| crystal | space group | case | theory | m<sub>h</sub>* (harmonic average over directions) [m0] |
|---|---|---|---|---|
| YAl<sub>3</sub>B<sub>2</sub>N<sub>6</sub> | P3m1 | at p = 10 GPa | GLLB-SC | 0.921 |